| Formula | Space group | Theory | Result |
|---|---|---|---|
| Li₂MnSnCl₈ | P2/m | r2SCAN+U+rVV10 | hole mass (at 2° from [101]) 6.4 m_e; hole mass (at 5° from [10−1]) 50 m_e |
| K2NaIBr6 | P-1 | r2SCAN+rVV10 | hole mass (at 13° from [110]) 2.5 m_e; hole mass (at 13° from the normal to the ab plane) 14 m_e; hole mass (at 12° from [1−10]) 43 m_e |
| C₁₈H₄₈Si₄Sn | R3 | r2SCAN+rVV10 | hole mass (in the ab plane) 39 m_e; hole mass (along c) 18 m_e |
| Fr₂HBr | R3̄m | r2SCAN+rVV10 | hole mass (in the ab plane) 4.2 m_e; hole mass (along c) 7.5 m_e |
| MgGaRhO4 | P4122 | r2SCAN meta-GGA | hole mass (in the ab plane) 4.2 m_e; hole mass (along c) 3.8 m_e |
| PbCdOS | P6₃mc | r2SCAN meta-GGA | hole mass (in the ab plane) 1.1 m_e; hole mass (along c) 2.1 m_e |
| V₂O₃ | P2₁/c | r2SCAN+U | hole mass (along a) 3.1 m_e; hole mass (normal to the ab plane) 9.2 m_e |
| CuCrO₄ | Imma | r2SCAN+rVV10 | hole mass (along c) 2.9 m_e; hole mass (along b) 3.7 m_e; hole mass (along a) 5.7 m_e |